1. amorphous Si3N4 with 4.3 NH2 and 4.3 NH per nm², reaction N-H* + Hf(NMe2)4 → N-Hf(NMe2)3* + HNMe2 (Hf(NMe2)4 = tetrakis(dimethylamido)hafnium) at a full inhibitor layer of pinacolborane (bound by HBpin + H* → BC6H12O2* + H2; 1.7 per nm²), 1.16 nm² cell: ωB97M-V//r2SCAN+rVV10 (remark: not checked against measurements; its edge-sharing tetrahedra may be unusually reactive; one patch of a glass that a learned potential made; the slab has a lower form) apparent activation energy relative to the separated reactants 0.24 eV, activation barrier relative to the adsorbed state 1.23 eV, inhibitor-induced shift in transition-state energy (inhibited minus uninhibited surface, each at its best site) 1.23 eV, reaction energy to the adsorbed products, relative to the separated reactants 0.10 eV, overall energy change of reaction from isolated reactants to isolated products 0.69 eV
2. amorphous HfO2 with 6.7 OH per nm², GaCl3 adsorbed, 1.19 nm² cell: transition-state theory on HSE06-D3(BJ)//r2SCAN+rVV10 (remark: not checked against measurements; includes a surface proton's move; one patch of a glass that a learned potential made) Arrhenius parameter Ea of molecular desorption at 250 °C 2.44 eV, decadic logarithm of the molecular desorption rate constant in s⁻¹ at 150 °C -11.8, decadic logarithm of the molecular desorption rate constant in s⁻¹ at 250 °C -6.2, decadic logarithm of the molecular desorption rate constant in s⁻¹ at 350 °C -2.5, decadic logarithm of the molecular desorption rate constant in s⁻¹ at 450 °C 0.3
3. amorphous MoO3 with 4.1 OH per nm² (a model of molybdenum's native oxide), reaction O-H* + HfCl4 → O-HfCl3* + HCl at a full inhibitor layer of ethanol (bound by EtOH + OH* → C2H5O* + H2O; 3.4 per nm²), less one molecule per cell,, 1.46 nm² cell: HSE06-D3(BJ)//r2SCAN+rVV10 (remark: not checked against measurements; one patch of a glass that a learned potential made) overall energy change of reaction from isolated reactants to isolated products 0.01 eV
4. bare cubic TaN(100), distorted, reaction [C5H4N]* + HfCl4 → Cl* + [C5H4N]HfCl3* at a full inhibitor layer of pyridine (bound by pyridine → C5H4N* + ½ H2; 5.2 per nm²), 1.54 nm² cell: optB88-vdW//r2SCAN+rVV10 (remark: not checked against measurements; from a constrained structure, not a true saddle; the ideal slab's distortion is peculiar to this cell; the reference layer relaxed to a lower form) apparent activation energy relative to the separated reactants 3.67 eV
5. bare Cu(111), HfCl4 adsorbed on a full inhibitor layer of butylsilane (bound by SiH3(nBu) → SiC4H11* + ½ H2; 6.1 per nm²), 1.48 nm² cell, gas at 10 Pa: transition-state theory on optB88-vdW//r2SCAN+rVV10 (remark: not checked against measurements; with estimated vibrations) log10(θ) at adsorption-desorption equilibrium for the intact molecule, 250 °C, reactions ignored -9.1
6. clean ruthenium (0001) surface, reaction C7H15F3NSi* → CH2* + C6H13F3NSi* at a full inhibitor layer of (dimethylamino)dimethyl(3,3,3-trifluoropropyl)silane (bound by SiMe2(C2H4CF3)(NMe2) → SiC7H15NF3* + ½ H2; 1.9 per nm²), 1.57 nm² supercell: transition-state theory on r2SCAN+rVV10 (remark: this method missed its lab check on layers' densities and losses; faster ways of decomposing weren't searched; the product can fall back, so it assumes a further step that takes 1 s; the products may lie far above their lowest places; with estimated vibrations) log10(net TOF / s⁻¹) at 150 °C, without competing reactions 4.9, log10(net TOF / s⁻¹) at 250 °C, without competing reactions 3.8, log10(net TOF / s⁻¹) at 350 °C, without competing reactions 3.1, log10(net TOF / s⁻¹) at 450 °C, without competing reactions 2.5
7. silicon (100) surface, 2×1 dimer reconstruction, with one chlorine atom on each dimer atom, reaction RuCp2 → Ru(C5H5)* + C5H5* (opening one of the surface's Si-Si bonds; RuCp2 = bis(cyclopentadienyl)ruthenium), cell footprint 1.18 nm², gas pressure set to 10 Pa: transition-state theory on optB88-vdW//r2SCAN+rVV10 (remark: r2SCAN+rVV10 missed its lab check on sticking probabilities; with estimated vibrations) log10 of the rate constant from the adsorbed state in s⁻¹ at 250 °C -21.7
8. Si0.5Ge0.5(100)-(2×1) slab with one H adsorbed on each atom of the surface dimers, bis(cyclopentadienyl)ruthenium adsorbed, cell footprint 1.22 nm², gas pressure set to 10 Pa: transition-state theory on r2SCAN+rVV10 (remark: not checked against measurements; one random arrangement of the alloy) log10(θ) at adsorption-desorption equilibrium for the intact molecule, 250 °C, reactions ignored -7.5
9. pristine TiN(100), MoO2Cl2 adsorbed on a full inhibitor layer of 1-octanethiol (bound by OctSH → C8H17S* + ½ H2; 5.6 per nm²), cell footprint 1.78 nm², gas pressure set to 10 Pa: transition-state theory on r2SCAN+rVV10 (remark: not checked against measurements; its electronic state is in doubt; with estimated vibrations) log10(θ) at adsorption-desorption equilibrium for the intact molecule, 400 °C, reactions ignored -10.8
10. clean molybdenum (110) surface, reaction AlCl3 → AlCl* + Cl* + Cl* at a full inhibitor layer of butanethiol (bound by BuSH → C4H9S* + ½ H2; 5.9 per nm²), 1.54 nm² supercell: r2SCAN+rVV10 (remark: not checked against measurements; the inhibitors move aside, over an unknown barrier) reaction energy to the adsorbed products, relative to the separated reactants 0.19 eV
11. bare W(110), reaction Mo(NMe2)4 → C8H23MoN4* + H* (by C-H scission; Mo(NMe2)4 = tetrakis(dimethylamido)molybdenum) at a full inhibitor layer of butanethiol (bound by BuSH → C4H9S* + ½ H2; 6.1 per nm²), 1.48 nm² cell, gas at 10 Pa: transition-state theory on r2SCAN+rVV10 (remark: not checked against measurements; from a constrained structure, not a true saddle; with estimated vibrations) activation energy of the reaction from the adsorbed state, from the local Arrhenius slope at 250 °C 7.41 eV, log10(ν / s⁻¹) of the reaction out of the adsorbed state at 250 °C 8.6, log10 of the rate constant from the adsorbed state in s⁻¹ at 250 °C -62.8, log10 of the fraction of impinging molecules that react at 250 °C -78.1
12. α-cristobalite SiO2(101) surface with 4.9 OCH3 groups per nm², reaction OMe* + MoOCl4 → Cl* + MoOCl3(OMe), 1.63 nm² supercell: optB88-vdW//r2SCAN+rVV10 (remark: not checked against measurements) reaction energy to the adsorbed products, relative to the separated reactants -0.42 eV, overall energy change of reaction from isolated reactants to isolated products 0.11 eV, ΔE_des (gaseous product) 0.53 eV
13. native oxide of Co metal (wurtzite CoO(0001) model, 5.7 bridging OH groups per nm²), reaction O-[C6H11]* + Ru(EtCp)2 → O-Ru(EtCp)* + [C6H11]EtCp* (Ru(EtCp)2 = bis(ethylcyclopentadienyl)ruthenium) at a full inhibitor layer of 3-hexyne (bound by hexyne + H* → C6H11*; 2.8 per nm²), less one molecule per cell,, 1.40 nm² supercell: optB88-vdW//r2SCAN+rVV10 (remark: not checked against measurements; a higher saddle may lie on the way; an unconfirmed saddle; this method nearly closes the oxide's gap) apparent activation energy relative to the separated reactants 1.96 eV, activation barrier relative to the adsorbed state 3.13 eV
14. amorphous Al2O3 with 7.2 OH per nm², reaction O-H* + RuO4 → O-RuO3(OH)*, 1.11 nm² cell, gas at 10 Pa: transition-state theory on r2SCAN+rVV10 (remark: this method missed its lab check on sticking probabilities; includes a surface proton's move; one patch of a glass that a learned potential made; the product can fall back, so it assumes a further step that takes 1 s; the slab has a lower form) log10(net TOF / s⁻¹) at 150 °C, without competing reactions -10.2, log10(net TOF / s⁻¹) at 250 °C, without competing reactions -10.9, log10(net TOF / s⁻¹) at 350 °C, without competing reactions -11.3, log10(net TOF / s⁻¹) at 450 °C, without competing reactions -11.6
15. amorphous WO3 with 4.1 OH per nm² (a model of tungsten's native oxide), carrying the product of O-H* + Mo(cht)(CO)3 → O-Mo(CO)3(cht·H)*, reaction Mo(CO)3(cht·H)* + H2 → MoH(CO)3* + cht·H2, cell footprint 1.46 nm², gas pressure set to 10 Pa: transition-state theory on rev-vdW-DF2//r2SCAN+rVV10 (remark: not checked against measurements; a higher saddle may lie on the way; one patch of a glass that a learned potential made; the precursor's own reaction is doubtful) activation energy of the reaction from the adsorbed state, from the local Arrhenius slope at 250 °C 1.18 eV, log10 of the rate constant from the adsorbed state in s⁻¹ at 250 °C -1.5, log10 of the fraction of impinging molecules that react at 250 °C -13.8